monoclinic NbWMo4 (C2/m, no. 12) by r²SCAN -> states at Fermi level with spin-orbit coupling 0.47 per eV per atom
monoclinic ScHf3P4 (P2/c, no. 13) by r²SCAN -> states at Fermi level with spin-orbit coupling 0.34 per eV per atom, cohesive energy with spin-orbit coupling 5.92 eV/atom
LaTiNbIr2 (I-4m2) by r²SCAN -> states at Fermi level with spin-orbit coupling 0.55 per eV per atom, cohesive energy with spin-orbit coupling 6.31 eV/atom
Ti2Nb3Sn2 (C2/m) by r²SCAN -> states at Fermi level with spin-orbit coupling 0.77 per eV per atom
hexagonal Y5Sn4 (P63/mcm, no. 193) by r²SCAN -> states at Fermi level with spin-orbit coupling 0.55 per eV per atom
cubic MnRhPtCu (F-43m, no. 216) by r²SCAN -> states at Fermi level with spin-orbit coupling 0.89 per eV per atom, cohesive energy with spin-orbit coupling 4.68 eV/atom
hexagonal La3Ni2Pt13 (P6/mmm, no. 191) by r²SCAN -> states at Fermi level with spin-orbit coupling 0.69 per eV per atom, cohesive energy with spin-orbit coupling 5.64 eV/atom
monoclinic Fe4Pd2Pt3 (C2/m, no. 12) by r²SCAN -> states at Fermi level with spin-orbit coupling 0.66 per eV per atom